First-principles data

crystal, space group, functional, result
hexagonal Ba2Ni2S, No. 194, r²SCAN, density 5.44 g/cm³; energy above competing phases 176 meV/atom; cohesive energy 4.07 eV/atom; states at Fermi level 0.07 per eV per atom
tetragonal NaAgSe, No. 129, r2SCAN+rVV10, density 5.47 g/cm³; energy above competing phases -27 meV/atom; cohesive energy 3.07 eV/atom
LiPt2Al, Fm-3m, r²SCAN, volume 13.3 Å³/atom
CsAuP, Cmce, r2SCAN+rVV10, net magnetic moment 0.00 μB/atom
triclinic (NO2)H3F4, No. 1, rev-vdW-DF2, volume 11.3 Å³/atom
Tl2SrS2, R-3m, HSE, calculated least direct gap 2.13 eV
orthorhombic TaNCl, No. 59, r2SCAN+rVV10, width of the clear window above the lowest plasmon 0.64 eV; width of the hyperbolic range of photon energy 2.70 eV; chroma C* 3; lightness L* 73; redness a* -2; yellowness b* 3
monoclinic Pb(SCN)2, No. 15, r²SCAN, static dielectric constant 25.1
Sr8H8I5Br3, P4mm, r2SCAN+rVV10, density 4.52 g/cm³; energy above competing phases 3 meV/atom; cohesive energy 3.39 eV/atom
tetragonal Hf2PdH2, No. 139, GGA-PBEsol, formation energy -0.59 eV/atom
γ-SnF2, No. 92, "r2SCAN+rVV10, an upper bound", depth of the polar well 0.0 meV per atom; barrier to reversing the polarisation 0.0 meV per atom
Na2LiFeF6, Fm-3m, r2SCAN+U, formation energy -2.88 eV/atom
ZrMoC2, P63/mmc, "PBEsol, at 300 K with vibrations", volume at 300 K with vibrations by PBEsol 11.27 Å³ per atom
wurtzite-stannite Cu2HgSiS4, -, HSE, volume 19.6 Å³/atom
orthorhombic Zn2Ga2Te5, No. 44, r²SCAN, formation energy -0.46 eV/atom
Lu2YPd3As3, Amm2, "a learned potential, quasi-harmonic to first order, on a structure that the potential relaxed and DFT didn't", thermal expansion along c at 300 K by a learned potential 14.7 10⁻⁶/K
orthorhombic TlIn3I4, No. 25, r2SCAN+rVV10, "hole mass in the heaviest direction 1.53 mₑ; holes' distance to the next band at their edge 0.33 eV; electrons' least distance to the next band, among the states near their edge 0.54 eV; holes' least distance to the next band, among the states near their edge 0.29 eV"
orthorhombic YAu3, No. 59, r²SCAN, volume 19.8 Å³/atom
cubic Rb2TlInBr6, No. 225, r2SCAN+rVV10, "hole mass in the heaviest direction 0.58 mₑ; holes' distance to the next band at their edge 1.08 eV; electrons' least distance to the next band, among the states near their edge 2.81 eV; holes' least distance to the next band, among the states near their edge 0.98 eV; distance from the electrons' edge to the other spin's 0.00 eV; distance from the holes' edge to the other spin's 0.00 eV"
monoclinic NaAuTe2, No. 12, r2SCAN+rVV10, volume 30.3 Å³/atom
cubic CaHF, No. 216, r²SCAN, hydrostatic piezoelectric coefficient 0.0 pC/N; largest piezoelectric shear coefficient 3.7 pC/N; largest coupling of a shear thickness vibration 0.7 %
monoclinic NaBiP2Se6, No. 7, r²SCAN, density 4.94 g/cm³; energy above competing phases 19 meV/atom; cohesive energy 2.97 eV/atom
orthorhombic InCl, No. 63, the Wannier-Mott model (on r2SCAN's masses and permittivity), radius of the exciton by the Wannier-Mott model 14.6 Å; binding energy of the exciton by the Wannier-Mott model 0.078 eV
tetragonal Ca2Sn5Sb, No. 123, r²SCAN, density 6.16 g/cm³; energy above competing phases 122 meV/atom; cohesive energy 3.24 eV/atom; states at Fermi level 0.46 per eV per atom